Simulation summary

compound  symmetry  system  theory  remark  average nearest-neighbor distance ⟨d_NN⟩ [Å]  film thickness (nucleus to nucleus) [Å]  shortest interatomic distance d_min [Å]
hexagonal Fe3SiV2  No. 194  (10-10)-oriented surface, slab thickness = 8.0 Å  r2SCAN  doubtful  2.412  7.139  2.232